Calculated properties

## Pmmn Cu3Sn(001) on Cmce Bi2TeO6(110)
r2SCAN+rVV10 with HSE06 band edges results
remark: this method failed a lab check: a barrier's change between two metals on one substrate
Ec − EF at the interface: 0.0159 eV
EF − Ev at the interface: 2.95 eV

## ferroelectric orthorhombic HfO₂(100) with a Nb₃B₄(001) overlayer
r2SCAN+rVV10 results
remark: this method failed a lab check: work of separation
work per unit area to separate the interface into two free surfaces: 2.55 J m-2

## Pnnm CaBr2(010) on Pm-3m SrTiO3(110)
r2SCAN+rVV10 results
work per unit area to separate the interface into two free surfaces: 0.941 J m-2
minimum interfacial distance: 2.18 Å
interface dipole: 1.43 eV

## KBr(100) with a MgS(100) overlayer
r2SCAN+rVV10 results
work per unit area to separate the interface into two free surfaces: 0.247 J m-2
minimum interfacial distance: 2.77 Å
interface dipole: 0.634 eV

## vertical Ca(OH)₂/WTe₂ heterostructure of monolayers
r2SCAN+rVV10 with HSE06 band edges results
conduction-band offset (Ca(OH)₂ minus WTe₂): 2.53 eV

## SnNb₂O₆(111̄) with an Au(111) overlayer, lattice match 2
r2SCAN+rVV10 results
minimum interfacial distance: 2.66 Å
interface dipole: 0.198 eV

## vertical BiOI/GaS heterostructure of monolayers
r2SCAN+rVV10 with HSE06 band edges results
conduction-band offset (BiOI minus GaS): -1.25 eV

## amorphous Y0.7Ti0.3O1.65 on GaN
r2SCAN with hybrid band edges results
remark: a learned potential made the glass
ΔEv (hole barrier): 1.06 eV